Simulation summary

an isolated slab with 6 metal-atom layers built from bulk P21/c Hf0.5Zr0.5O2 in the (001) orientation (alternating Hf/Zr planes, under +1.5% in-plane biaxial strain, no adsorbates) was studied in r2SCAN on r2SCAN+rVV10 geometries (remark: not checked against measurements), where its surface formation energy (mean of both faces, relative to the equally strained crystal) equals 1.71 J/m², its energy above the unstrained bulk P21/c phase equals 503.1 meV per cation, its ΔE_bulk of the parent crystal at the same strain vs. the strain-free m-phase (P21/c) equals 16.2 meV per cation and its absolute vacuum-level difference between the two surfaces equals 0.08 eV.
Within HSE06 hybrid DFT, Sn on Hf's site in free-standing monolayer 1T-HfSe2 (remark: not checked against measurements) is found to have a formation energy when neutral (from α-Sn and hcp Hf) of 3.88 eV.
Y/V co-substituted anatase TiO2 with 1 Y and 1 V on the Ti sublattice per 8 f.u. (minimum-energy configuration among those tried, stress σ = 0, SG Cm, ideal anatase axes a ≤ b) was studied in r2SCAN+rVV10 (remark: not checked against measurements; functionals give different space groups; the cell is polar, so this may be a frozen ferroelectric's response; includes local shifts around the defects), where its polarization estimated from nominal ionic charges equals 7.5 μC cm⁻².
the elementary step CCHCHCC* → CHCHCC* + C* on IrAl(110) with mixed Al/Ir termination was studied in rev-vdW-DF2 (remark: this method missed its lab check; the barrier may be too low, as DFT didn't follow the whole path), where its transition-state energy relative to the adsorbed reactant equals 1.87 eV.
Within PBEsol + harmonic transition-state theory on rescaled r2SCAN geometries and vibrations, an extra N atom in amorphous Ta4N5 (mean over cells, no tunneling) (remark: not checked against measurements; the glass itself settled at a site, which makes this unsure; a most stable site has a host atom moved to another place, and a lower one may have been missed; an unconverged hop may be higher; exchange with the host's own atoms wasn't searched, and may be easier; for H in metallic glasses such barriers are mostly above the measured ones; a learned potential made the glass; may be off by several orders of magnitude) is found to have a log₁₀ D (D in m²/s) at 25 °C of -66.9, a log₁₀ D (D in m²/s) at 100 °C of -54.7 and a log₁₀ D (D in m²/s) at 400 °C of -33.2.
An O atom (bonded to 3 In and 1 Ga; 2.82 Å from the defect) at an O vacancy holding one H (charge +1; as H on metal; the missing O was bonded to 2 In and 2 Ga; nearest metals Ga at 1.8 Å, Ga at 2.0 Å, In at 2.3 Å, In at 2.4 Å and Ga at 3.4 Å) in a-InGaZnO (In:Ga:Zn = 4:1:1) was studied in HSE06 on r2SCAN geometries (remark: such values missed their lab check; a learned potential made the glass), where its electric quadrupole coupling constant C_Q of the O-17 nucleus equals 2.02 MHz.
Within DFT-LDA, P21/c Hf0.5Zr0.5O2 with 12.5% of the cations replaced by Ti (polar-phase (001) in-plane lattice, ε∥ = 0%, this phase in its lowest-energy epitaxial orientation, single quasirandom Hf14Zr14Ti4O64 supercell) (remark: not checked against measurements) is found to have a shortest edge length of the pseudo-cubic unit cell of 4.953 Å, a length of the middle pseudocubic axis of 5.171 Å and a largest of the three pseudocubic cell lengths of 5.185 Å.
Within r2SCAN with HSE06 band edges, Co on Zr's site in monoclinic ZrO2 in P21/c (remark: a charge may not be stable; this method missed its lab check) is found to have a lowest value of q among the stable charge states of -3 e.